DFT results

At the DFT-LDA level, Hf2TiVN4 (#65) shows a N(E) within ~0.4 eV of EF of 0.503 states/eV per atom, a spin polarization around the Fermi energy of 2.42 % and a highest spin magnetic moment among all atomic sites of 0.515 Bohr magnetons.